crystal & space group & case & method & remark & net magnetization [Bohr magnetons per atom] \\
\hline
MnNi2 & Fd-3m & - & r²SCAN+SOC & not the ground state & 1.73 \\
GdFe2Si2 & I4/mmm & - & PBEsol+SOC & - & 1.39 \\
Fe4PtNi & Cmmm & - & PBEsol+SOC & - & 1.84 \\
Co2PdPt5 & I4/mmm & uniaxial [001] strain of -1.2% & LDA (VWN) & - & 0.69 \\
Fe3N2 & I4/mmm & uniaxial [100] strain of +1.5% & BEEF-vdW & not the ground state & 0.00 \\
TiAlO3 & R-3 & - & WC & - & 0.20 \\
TiCo5 & Cmmm & - & r2SCAN & doubtful & 1.15 \\
BaMnGe & P4/nmm & - & TM & - & 1.24 \\
Fe2CoSn3 & Cmmm & - & PBEsol+SOC & doubtful: the result may owe much to the strain of another method's geometry & 0.73 \\
TiMoCo6 & P4/mmm & in the unit cell of TiMoRu6 & vdW-DF-cx & doubtful & 0.46 \\
CaFeOS & P21 & +2.4% biaxial strain in the (100) plane & r²SCAN+rVV10 & - & 0.00 \\
Zr2FeZn3 & R-3m & - & PBEsol+SOC & - & 0.00 \\